RbScZnPo3 (Cmcm); r2SCAN+rVV10; DOS effective mass of electrons m_de 0.90 m₀; electron effective mass in the lightest direction 0.30 m₀; electron effective mass in the heaviest direction 1.92 m₀; energy of the next band above the CBM at the same k-point, relative to the CBM 0.20 eV; valence-band DOS effective mass 0.47 m₀; m_h* along the lightest direction 0.11 m₀
ordered W0.5Mo0.5O3 (P2_1); r²SCAN; electronic dielectric constant 5.56